{"compound": "RbAuClF2", "space_group": "C2/m", "method": "PBEsol", "remark": "doubtful", "static dielectric constant": 5.5}
{"compound": "CsNaMg2Sb2", "space_group": "P-3m1", "method": "vdW-DF-cx", "computed smallest direct gap [eV]": 1.407}